First-principles data

A Ga atom (bonded to 4 O; 2.19 Å from the defect) at an O vacancy (charge +2; the missing O was bonded to 1 Ga and 2 Zn; nearest metals Zn at 1.9 Å, Zn at 2.0 Å, Ga at 2.2 Å, Zn at 3.3 Å and Ga at 3.5 Å) in low-density a-InGaZnO4 (ρ = 5.24 g/cm³) was studied in LAK on r²SCAN geometries (remark: such values missed their lab check; a learned potential made the glass), where its C_Q (e²qQ/h) of ⁷¹Ga equals 30.5 MHz.
Within LAK on r²SCAN geometries, a Ga atom (bonded to 5 O; 2.49 Å from the defect) at interstitial H (charge -1; as H on metal; nearest metals Ga at 1.6 Å, Ga at 1.7 Å, Ga at 2.5 Å, Ga at 2.6 Å and Ga at 3.2 Å) in amorphous Ga2O3 (remark: such values missed their lab check; a learned potential made the glass; usually not the lowest form at this charge) is found to have a C_Q (e²qQ/h) of ⁷¹Ga of -11.2 MHz.
A Ga atom (bonded to 5 O at 1.90 to 2.05 Å) in amorphous 1:3:2 indium-gallium-zinc oxide (defect-free, quenched sample 1) was studied in LAK on r²SCAN geometries (remark: such values missed their lab check; a learned potential made the glass), where its C_Q (e²qQ/h) of ⁷¹Ga equals 18.5 MHz.